DFT results

[PBEsol] Zr₂Ni₂Ag in P4/mbm, No. 127: minimum optical phonon frequency ω_min at the Γ point (imaginary modes negative) = 93.07 cm⁻¹
[TPSS] SrN₆ in Fddd, No. 70, (010) surface, film thickness 14.4 Å (remark: doubtful: it includes the strain energy of another functional's geometry): surface energy per unit area = 0.27 J m-2
[r2SCAN] MgNb₂Ir₂ in P4/mbm, No. 127: cell parameter a = 7.647 Å, unit-cell edge length c = 2.958 Å, ρ = 11.42 g/cc, average nearest-neighbor distance = 2.724 Å, shortest interatomic contact = 2.666 Å
[mBEEF] Pu₂TaRh₉ in P-3m1, No. 164: electronic DOS in a window of about ±0.4 eV centered on the Fermi energy = 2.680 states/eV per atom
[PBEsol+DMFT] MoCo₂ in P6₃/mmc, No. 194, (10-10) surface, film thickness 4.0 Å: largest paramagnetic-state d-shell local moment at long times = 0.607 Bohr magnetons, maximum short-time (τ = 0) d-shell moment = 1.818 Bohr magnetons, quasi-particle mass in units of the bare band mass = 1.649
[BEEF-vdW] HCrO₂ in Pc, No. 7: largest atomic spin magnetic moment = 2.760 Bohr magnetons
[HSE06] ordered Ge₃.₅Si₃.₅C in P1, No. 1, carbon-site boron (next to 4 Si), 1 out of 4: theoretical gap between the highest occupied and lowest unoccupied levels = 0.000 eV
[r²SCAN+D3(BJ)] CaPd₄Ga₂Al in R-3m, No. 166, (10-10) surface, film thickness 5.0 Å (remark: doubtful: it includes the strain energy of another functional's geometry): surface energy per unit area = 1.38 J m-2
[PBEsol] A15 V₃Ir in Pm-3n, No. 223, iridium-site zinc, 1 out of 8: electronic DOS in a window of about ±0.4 eV centered on the Fermi energy = 0.873 states/eV per atom
[r2SCAN] SrMoF₆ in I4/m, No. 87, (110) surface, film thickness 13.0 Å: electron affinity (EA) = 5.20 eV
[PBEsol] Sc₃RuCo₂Sn₃ in P-62m, No. 189, (10-10) surface, film thickness 6.4 Å: average nearest-neighbor distance = 2.602 Å, film thickness (nucleus to nucleus) = 4.810 Å, shortest interatomic contact = 2.537 Å
[r2SCAN] RhCu₃Al₆ in P3m1, No. 156, (11-20) surface, film thickness 4.1 Å: surface energy per unit area = 1.44 J m-2
[r²SCAN+D3(BJ)] ordered TaWS₃.₅Te₀.₅ in P1, No. 1, tantalum-site scandium (4-fold site), 1 out of 4: cell parameter a = 3.249 Å, unit-cell edge length b = 5.781 Å, unit-cell edge length c = 13.13 Å, mean distance between the dopant and its 4 nearest neighbours = 2.462 Å, change in cell volume per atom = 1.812 %
[r2SCAN] ordered W₀.₅Mo₀.₅Ru₂Ir in Amm2, No. 38, neutral molybdenum antisite on the iridium site, 32-site supercell, all Δμ = 0 relative to the elemental phases: E_f = 1.27 eV
[r2SCAN] Ti₂WCu in P4/mmm, No. 123, (110) surface, film thickness 6.7 Å: surface energy per unit area = 2.35 J m-2
[r²SCAN+D3(BJ)-ATM] Rh₅Zn in P4/mmm, No. 123: formation enthalpy = -0.09 eV per atom
[PBEsol] YSc₂AlN₄ in Cmmm, No. 65, nitrogen-site phosphorus (next to 1 Al, 4 Sc and 1 Y), 1 out of 16: theoretical gap between the highest occupied and lowest unoccupied levels = 0.000 eV
[r2SCAN] ordered Zn₀.₅Hg₀.₅Te₀.₁₂₅S₀.₁₂₅Se₀.₇₅ in Pm, No. 6: average volume per atom = 26.3 Å^3/atom
[HSE06] Bi2Se2Te in Immm, (100) surface, 8.5 Å film: electron affinity (EA) = 4.01 eV
[PBEsol] ordered CdS₀.₂₅Se₀.₇₅ in C2/m, No. 12, (010) surface, film thickness 5.9 Å: work function Φ = 4.99 eV
[r²SCAN+D3(BJ)] Ta2Te3 in P21/m: cell parameter a = 7.592 Å, unit-cell edge length b = 3.585 Å, unit-cell edge length c = 10.26 Å, ρ = 9.521 g/cc, average nearest-neighbor distance = 2.764 Å, interaxial angle β in the conventional cell = 111.5 °
[PBEsol] ScInN2 in P3m1: minimum optical phonon frequency ω_min at the Γ point (imaginary modes negative) = 78.37 cm⁻¹
[PBEsol] Ir₄SbAs₃S₄ in R3, No. 146: hole effective mass m_h* harmonically averaged over directions = 0.507 m0, enthalpy of mixing ΔH_mix from the P213 end members IrSbS and IrAsS = 24.04 meV atom⁻¹
[HSE06+D3(BJ)] Zr₂TiVS₈ in P2/m, No. 10: electronic DOS in a window of about ±0.4 eV centered on the Fermi energy = 0.043 states/eV per atom, spin polarisation near the Fermi level = 64.48 %, largest atomic spin magnetic moment = 1.062 Bohr magnetons